First-principles data

At the DFT (PBEsol) level, orthorhombic FePd$_6$Ni$_2$ in No. 69 (biaxial ε$_∥$ = +2.4%, (001) plane) shows a mean density of states in a window of roughly ±0.2 eV centred on E$_F$ of 0.934 states/eV per atom, a spin polarization around the Fermi energy of -53.46 %, a largest local magnetic moment (spin contribution) of 3.167 Bohr magnetons, an elastic strain energy of 10.29 meV per atom and a ⟨σ$_∥$⟩ (tension positive) of 4.855 GPa.